bilayer of a-HfO2 on top of a-InGaZn4O7, O atom (bonded to 1 H at 1.00 Å, 1 Zn at 1.99 Å and 1 In at 2.08 Å; bonded to the added H; 2.1 Å into the amorphous InGaZn4O7 from the interface) at N on O's site with added H (charge +6; 4.0 Å into the amorphous InGaZn4O7 from the interface) in a stack; r2SCAN ΔSCF on HSE06 geometries (remark: atoms' shifts narrowly missed their lab check; one small model of the interface; includes a wider rearrangement of the stack; an unsure alignment; atoms move off their sites); ΔBE(O 1s) vs. the interior mean of defect-free amorphous InGaZn4O7 1.42 eV
bilayer of a-SiO2 on top of a-InGaZnO4, added O atom (bonded to 2 Zn at 1.93 to 2.05 Å and 2 In at 2.13 to 2.23 Å; 6.2 Å into the amorphous InGaZnO4 from the interface) at interstitial O (charge 0; 6.2 Å into the amorphous InGaZnO4 from the interface) in a stack; r2SCAN ΔSCF on HSE06 geometries (remark: atoms' shifts narrowly missed their lab check; one small model of the interface; includes a wider rearrangement of the stack; atoms move off their sites); ΔBE(O 1s) vs. the interior mean of defect-free amorphous InGaZnO4 -0.47 eV
a-In-Zn-O (cation ratio In:Zn = 1:1), O atom (neighbours Zn at 1.94 Å (which has 4 O), Zn at 1.98 Å (5 O), In at 2.11 Å (5 O), In at 2.21 Å (6 O)), melt-quench model no. 6, without defects; HSE06 ΔSCF on r2SCAN geometries (remark: not checked against measurements; a learned potential made the glass); oxygen 1s core-level binding energy minus its mean value in the film without defects 0.24 eV
HfO2/SiO2 on a (001)-oriented silicon substrate, O atom (bonded to 1 Si at 1.69 Å and 3 Hf at 2.31 to 2.53 Å; 4.6 Å from the defect's centre; 1.1 Å into the amorphous HfO2 from the SiO2/HfO2 interface nearest the channel's upper face) at an O vacancy (charge +2; 0.1 Å into the amorphous SiO2 from the SiO2/HfO2 interface nearest the channel's upper face) in a stack; r2SCAN ΔSCF on HSE06 geometries (remark: atoms' shifts narrowly missed their lab check; one small model of the interface; includes a wider rearrangement of the stack; a final state kept from drawing electrons into an empty level); O 1s core-level shift relative to the same atom in the defect-free structure 1.62 eV